{"formula": "initially clean, siloxane-terminated α-quartz SiO2(0001) surface after adsorption of 3.5 HCl molecules per nm²", "case": "reaction HCl(g) → HCl(surface, split or whole), A = 1.44 nm² per surface cell", "xc": "HSE06//r²SCAN+rVV10", "remark": "not checked against measurements; a rebuilt layer, which a real surface needn't reach", "mean reaction energy (from 2.8 per nm² up to this coverage) [eV]": -0.24}